DFT results

* Ba2SrCu3O6 in C2/m: PBEsol mean atomic volume 14.1 Å^3/atom
* Rb2NaLiSe2 in P-4m2, at the lattice parameters of Rb2NaLiS2: r2SCAN computed direct gap Eg,dir 3.317 eV